Simulation summary

compound; symmetry; system; method; result
orthorhombic La3GaSe6(110) surface; Cmc2_1, no. 36; -; r²SCAN; surface formation energy 0.48 J m⁻²
monoclinic Cr5Te4Se4; C2/m, no. 12; -; r²SCAN; "Wulff-shape surface energy Σγ_hkl A_hkl/ΣA_hkl 0.43 J m⁻²; relative area of the most exposed facet family in the Wulff construction 56 %; Wulff shape flatness 1.14; elongation of the equilibrium morphology 1.17; E_f of a 5 nm nanoparticle -0.518 eV/atom"
monoclinic K2Sb4S7(110) surface; C2/c, no. 15; -; r2SCAN+rVV10; surface formation energy 0.31 J m⁻²
monoclinic K3TeCl; P2_1/m, no. 11; -; r2SCAN+rVV10; formation energy -1.58 eV/atom
monoclinic SbTeSe(20-1) surface; C2/m, no. 12; -; r2SCAN+rVV10; ionisation energy 4.61 eV
orthorhombic Cd4Te3S(010) surface; Pmm2, no. 25; -; HSE06, as a correction to r2SCAN+rVV10; "ionisation potential at the HSE06 level 5.66 eV; EA (HSE06, most stable surface) 4.23 eV"
orthorhombic ZnBe2S3; Fdd2, no. 43; -; DD-r2SCANH with spin-orbit coupling; energy by which the lowest direct gap exceeds the band gap with the DD-r2SCANH functional 0.00 eV
cubic Ca4Ta6O19; I23, no. 197; N(i); r2SCAN, against HSE06's band edges; "donor ionization energy 0.97 eV; defect acceptor level above the valence band edge 3.47 eV; min(ET − EV, EC − ET) for the deepest defect level 1.90 eV"
monoclinic Ba2Ir3O8; C2/m, no. 12; -; r²SCAN; "ρ_calc 8.27 g/cm3; energy above the lowest-energy combination of other phases 42 meV atom⁻¹; atomisation energy per atom 5.29 eV/atom"
orthorhombic Pr3Pd4Ge4(121) surface; Immm, no. 71; -; RPBE; "DFT-RPBE adsorption energy E_ads of H -0.14 eV; *OH adsorption energy ΔE from RPBE -0.82 eV; difference in adsorption energy (H minus OH) calculated with the RPBE functional 0.68 eV"
chalcopyrite BeSnAs2; -; pair: Be Sn; PET-MAD, in a cluster expansion on structures that the potential relaxed and DFT didn't; "disordering temperature T_dis (MLIP-CE) 1680 K; complete disordering temperature (MLIP-based cluster expansion) 1710 K; proportion of antisites at 1000 K predicted by a cluster expansion of machine learning interatomic potential energies 0.0 %; ordering energy from an MLIP-based cluster expansion 88 meV atom⁻¹"
monoclinic Ag2CdSiTe2Se2; C2, no. 5; -; r2SCAN with spin-orbit coupling; valence-band-edge valley splitting calculated with r²SCAN 0.000 meV
rhombohedral HgGa4As4S(11-20) surface; R3m, no. 160; -; r2SCAN+rVV10; ionisation energy 5.41 eV
Gd2MgO4; Pnma; -; r²SCAN; "shear modulus of elasticity 57 GPa; Young's modulus E 139 GPa"
Ba2La2O5; Pnma; -; HSE; formation energy -3.04 eV/atom
rhombohedral HgCdSeS; R3m, no. 160; -; HSE; "computed minimum direct energy gap 0.69 eV; computed band-gap energy (incl. SOC) 0.58 eV"